Crystal & Symmetry & Theory & ΔE$_f$ [eV/atom] \\
\hline
RuCoP$_2$ & P2$_1$/m & r²SCAN & -0.56 \\
BaBe(AsO4)F & Cc & r²SCAN & -2.66 \\
Cr$_7$Mo$_6$ & R-3m & r²SCAN & 0.27 \\
Na2AgCdBr6 & P1 & r2SCAN+rVV10 & -1.07 \\
GaPdU & P-62m & r²SCAN & -0.55 \\
AlZnZr & Imma & r²SCAN & -0.52 \\
C$_{18}$H$_{14}$N$_4$O$_3$ & P-1 & r2SCAN+rVV10 & -0.04 \\
YAgGe2 & P21/m & r²SCAN & -0.45 \\
Sn$_4$Pt$_4$Ca$_3$ & I-43m & r²SCAN & -0.74 \\
EuCeTe$_6$ & Amm2 & r2SCAN+rVV10 & -1.08 \\
Al$_4$Pd$_2$Sr$_3$ & C2/m & r²SCAN & -0.52 \\
Pu$_2$CsBr$_5$ & Immm & r2SCAN+rVV10 & -1.89 \\